Calculated properties

Compound  Space group  Method  Direct-transition absorption onset at α = 10 × 10⁴ cm⁻¹ [eV]  Direct absorption coefficient at 589 nm [per μm]  Ideal solar conversion efficiency of a 0.5 micron thick PV cell without phonon-assisted absorption [%]
TiHfCaSrO6  F-43m  r²SCAN shifted to the HSE06 gap  4.80  0.00  0.0
Cs2KCuF6  Fm-3m  r²SCAN shifted to the HSE06 gap  4.35  0.00  0.0